DFT results

the bilayer of one GaSe-type InTe layer on one polar α-In₂Se₃-type Ga₂Se₃ layer (√3×√3 on 2×2 cells, rotated by 30°, the polar layer strained to fit, the polar layer's dipole away from GaSe-type InTe, which lies on its sixfold side) was studied in r2SCAN+rVV10 (remark: not checked against measurements), where its valence band offset (GaSe-type InTe's edge minus the polar layer's) equals 0.552 eV, its valence band edge of GaSe-type InTe relative to the vacuum below the polar layer equals -4.388 eV, its conduction band offset (GaSe-type InTe's edge minus the polar layer's) equals 1.060 eV and its conduction band edge of GaSe-type InTe relative to the vacuum below the polar layer equals -2.494 eV.
Within HSE06 on r2SCAN+rVV10 geometries, single-layer H-MoTe₂ atop polar single-layer CuGaP₂Se₆ (√3×√3 on 1×1 cells, rotated by 30°, the polar layer strained to fit, the polar layer's dipole away from H-MoTe2, which lies on its side without the Cu) (remark: not checked against measurements; the polarity is only the starting one, as the polar layer doesn't keep both) is found to have a valence band offset (H-MoTe2's edge minus the polar layer's) of 0.326 eV, a valence band edge of H-MoTe2 relative to the vacuum below the polar layer of -5.179 eV, a conduction band offset (H-MoTe2's edge minus the polar layer's) of 0.261 eV and a conduction band edge of H-MoTe2 relative to the vacuum below the polar layer of -3.637 eV.
Within HSE06 on r2SCAN+rVV10 geometries, the 2D heterojunction of monolayer HfSe₂ and polar α-In₂Se₃-structured monolayer Al₂Se₃ (1×1-on-1×1 heterostructure, misfit strain in the polar layer, its tetrahedral side in contact, its dipole directed toward HfSe₂) (remark: not checked against measurements) is found to have a valence band offset (HfSe2's edge minus the polar layer's) of -0.907 eV, a valence band edge of HfSe2 relative to the vacuum below the polar layer of -8.018 eV, a conduction band offset (HfSe2's edge minus the polar layer's) of -1.978 eV and a conduction band edge of HfSe2 relative to the vacuum below the polar layer of -6.735 eV.
Within r2SCAN+rVV10, monolayer GaS on a polar monolayer of CuBiP2S6 (√3×√3 on 1×1 cells, rotated by 30°, the polar layer strained to fit, the polar layer's dipole away from GaS, which lies on its side without the Cu) (remark: not checked against measurements) is found to have a valence band offset (GaS's edge minus the polar layer's) of -0.130 eV, a valence band edge of GaS relative to the vacuum below the polar layer of -6.117 eV, a conduction band offset (GaS's edge minus the polar layer's) of 0.223 eV and a conduction band edge of GaS relative to the vacuum below the polar layer of -3.493 eV.